First-principles data

Within HSE06 on r2SCAN geometries, an O vacancy (charge +1; the missing O was bonded to 3 Ga; nearest metals Ga at 1.9 Å, Ga at 2.0 Å, Ga at 2.4 Å, Ga at 2.9 Å and In at 3.7 Å) in a-In-Ga-O (cation ratio In:Ga = 1:5) (remark: not checked against measurements; a learned potential made the glass; this form is never the stable one in HSE06) is found to have a root-mean-square width of the entire electron spin resonance spectrum arising from indium, gallium and hydrogen hyperfine interactions of 56.5 mT, a root-mean-square width of the entire electron spin resonance spectrum arising from indium, gallium and hydrogen hyperfine interactions (neglecting the nucleus that broadens it most) of 25.4 mT and a spin participation ratio (as a fraction of a cell of about 180 atoms) of 0.041.